First-principles data

CaMgLaAg (space group F-43m) by HSE (remark: doubtful: it includes the strain energy of another functional's geometry) → formation energy -0.18 eV/atom
Li4CaSb2 (space group R-3m) by PET-OMAD-S (machine-learned potential) → formation energy -0.78 eV/atom
Li4AuNI2 (space group Immm) by r²SCAN → formation energy -0.88 eV/atom
Cu2AgAl3 (space group P4/mmm) by r2SCAN+rVV10 → formation energy -0.10 eV/atom
BaCuP (space group P6_3/mmc) by PET-OMAD-S (machine-learned potential) → formation energy -0.76 eV/atom
BaAg2Sn (space group R-3m) by MS-PBEl → formation energy -0.39 eV/atom
ZrWAlC (space group P-3m1) by HSE → formation energy -0.38 eV/atom
ScGaAu2O6 (space group P2/m) by GGA-PBEsol → formation energy -1.42 eV/atom
AlGaPSb (space group Pmc21) by PBEsol+D3(BJ) → formation energy -0.19 eV/atom
MgFe2SiP (space group I4mm) by SevenNet-l3i5 (machine-learned potential) → formation energy -0.50 eV/atom
ordered W0.625Mo0.375 (space group Pm) by SG4 (remark: doubtful: it includes the strain energy of another functional's geometry) → formation energy 0.10 eV/atom
Ta3Ga (space group P4/mmm) by WC (remark: doubtful: it includes the strain energy of another functional's geometry) → formation energy -0.16 eV/atom